We ran HSE06 on Cl_i point defect near the interface of a-HfO2 on a-In3GaZn2O8 (0.3 Å inward from interface 2 in amorphous In3GaZn2O8, bonded to 1 O + 1 Zn at q = +1 and to 2 Hf + 1 Zn at q = -1) (remark: one site in one model; a metastable level; the glass itself may hold the carrier; includes a wider rearrangement of the stack; the defect moves or rebonds away from this site; not converged with the cell's size; this method missed its lab check; includes rebonding) and found that its Franck–Condon (vertical) transition level from charge 0 to -1, above E_v of a-In3GaZn2O8 is 2.98 eV, its ionic relaxation energy in charge state -1 after a vertical transition from charge state 0 is 2.14 eV and its offset ΔQ of the potential energy minima in the configuration coordinate diagram, 0/-1 is 20.2 amu^½ Å.